Computed values

Task: estimate the r2SCAN+SOC result for Ag<sub>7</sub>Au<sub>2</sub>(10-10) surface (space group P-62m) (13.7 Å film).
Answer: DOS within ~0.2 eV of E<sub>F</sub> 0.261 states/eV per atom

Q: What does LDA give for NiPtSr<sub>2</sub>O<sub>6</sub>(11-20) surface (space group R-3) (11.1 Å film)?
A: The DOS within ~0.2 eV of E<sub>F</sub> is 0.647 states/eV per atom.